First-principles data

Calculations on an O atom (bonded to 2 Ga and 1 Zn at 1.83 to 2.07 Å) in amorphous InGaZnO4 of low density (4.75 g/cm³) (defect-free, quenched sample 5) with HSE06 on r²SCAN geometries (remark: such values missed their lab check; a learned potential made the glass; the sign means little, as η is near 1) yield a quadrupole coupling C_Q of ¹⁷O of -5.39 MHz.

With RPBE, we obtain for Sb3 cluster on W(110) (lowest form found, unreacted with the surface) (remark: the same calculation in r2SCAN+rVV10 missed its lab check) a binding energy per atom against isolated adatoms (positive if bound) of -0.16 eV, an energy to detach one atom as an isolated adatom of -0.27 eV and a binding energy per atom against free atoms (positive if bound) of 4.01 eV.

With PBEsol, we obtain for a single Ir adatom at an Si-substituted B-type step of Ir(111), with every second edge atom replaced by Si (remark: the same calculation in r2SCAN+rVV10 missed its lab check on metal adatoms; the adatom is metastable, as it's lower once it enters or rearranges the surface; the added element's arrangement is assumed) an adsorption energy at the step's foot, from the free atom (negative if bound) of -7.597 eV.

Calculations on an unsupported (001) nanosheet comprising 6 cationic layers of antipolar Pbca-Hf$_{0.5}$Zr$_{0.5}$O$_2$ (indexed on a 10.0 × 5.2 × 5.1 Å cell, Hf and Zr in alternate planes, with 5 H2O taken up on each face per 53 Å² cell) with r²SCAN+rVV10 (remark: this method missed its lab check) yield a surface energy (mean of both faces, relative to the crystal and free H2O at 0 K) of -0.38 J/m2 and an energy change from the bare film (per H2O taken up, negative if favorable) of -1.645 eV.

Calculations on the third transition state in the aqueous cleavage of the Si-H bond of SiH(GeH3)2-H (a cluster model of SiGe) by OH⁻ (3 further explicit waters, etchant at 1 mol/L, associative path; at this point: H transfer) with B3LYP-D4/C-PCM yield a Si-H distance (bond to the leaving group) of 3.415 Å and a magnitude of the imaginary frequency of 1055 cm-1.

Calculations on H$_{\mathrm{i}}$–N$_{\mathrm{O}}$ in tetragonal GeO$_2$ (charge +1, spin 1/2, about Cs symmetry, nucleus: O with 3 Ge at 1.88 to 1.91 Å, 2.68 Å from the atom with the most spin, mean of 2 alike) with DD-PBE0 on HSE06 geometries yield an isotropic ¹⁷O hyperfine coupling a of -1.64 MHz, an axial ¹⁷O hyperfine coupling b (A∥ = a + 2b) of -2.48 MHz, a quadrupole coupling eQVzz/h of ¹⁷O of 7.71 MHz and a net spin on the atom (in its Voronoi cell) of 0.011 electrons.

Calculations on the aqueous reaction HCl + GeH2(GeH3)2 → GeHCl(GeH3)2 + H2 (undissociated molecules at 1 mol/L in pure water, no explicit solvent) with ωB97M-V/SMD//B3LYP-D4 (remark: checked against only a few measurements) yield a Gibbs energy of reaction at 25 °C of -51.0 kJ/mol and an electronic energy of reaction of -52.7 kJ/mol.

Calculations on Ru$_{\mathrm{i}}$ in o-HfO$_2$ [Pca2$_1$] with DD-RSH-CAM (remark: this charge state isn't settled) yield a distance from the Ru atom to its nearest neighbour, O (charge +6) of 1.87 Å.

Calculations on the reaction In(NMe2)* + 2 F* → In vacancy + InF2(NMe2)(g) at a top In atom (originally bonded to 3 O and 3 F) on fluorinated bixbyite In2O3(111), with 3.4 F per nm² (1.78 nm² cell) with r²SCAN+rVV10 (remark: not checked against measurements) yield a desorption energy of the etch product of 6.23 eV.

Calculations on a Ga atom (neighbours O at 1.89, 1.96, 1.98 and 2.08 Å; H at 1.63 Å; nearest metal Ga at 2.96 Å; 1.63 Å from the defect) at an O vacancy holding one H (charge -1; as H on metal; the missing O was bonded to 1 Ga and 3 Zn; nearest metals Zn at 1.5 Å, Zn at 1.6 Å, Zn at 1.8 Å, Zn at 2.0 Å and Zn at 3.3 Å) in amorphous gallium-zinc oxide (1:2 Ga:Zn) with r2SCAN (remark: such values missed their lab check; a learned potential made the glass; metals trap two of the electrons, and in HSE06 such forms are almost never as stable as charge +1) yield a quadrupole coupling C_Q of ⁷¹Ga of -25.6 MHz and a field-gradient asymmetry η of 0.62.

With r²SCAN molecular dynamics, we obtain for one impact of a neutral 14 eV Ar atom on (0001) facet of a graphite crystal (incident at 60° from the normal, on a line that passes 1.80 Å from C at the top and 0.95 Å from C at the top, slab at 0 K, depths below the host's highest atom, negative above it) (remark: one trajectory, not a mean) a kinetic energy of the slab (at 167.5 fs) of 2.33 eV.

With PBEsol, we obtain for gallium-doped wurtzite Al$_{0.67}$Sc$_{0.33}$N (16.7% of cation sites) ((0001) film at -3% biaxial strain, one quasi-random Al24Sc16Ga8N48 cell, uniform polarization reversal through the layered hexagonal structure) (remark: not checked against measurements) a switching barrier of 455.6 meV per formula unit and an energy of the reversed state relative to the start, with the dopants left in place of 1.1 meV per formula unit.